Calculated properties

Compound  Symmetry  Theory  Result
Ba₂CuZnMn₂F₁₄  C2/c  r2SCAN+U  μ_0M_s 0.31 T
Cu₂MgAlS₄  I4̄2m  DFT (r2SCAN)  μ_0M_s 0.071 T; DOS spin polarization at E_F -60 %